With PBEsol, we obtain for an α-In2Se3-type monolayer of AlGaSe2Te (Se-Al-Te-Ga-Se from the bottom) (the polar form is the one with its fourfold metal below, in a form with the polarity reversed, on its own relaxed lattice) (remark: not checked against measurements; rough, as the gap is nearly or fully closed; the gap closes away from the polar form, so it's sensitive to the k-mesh; the polar form is unstable) a relative energy (polar phase set to zero) of -380.62 meV per 5-atom cell.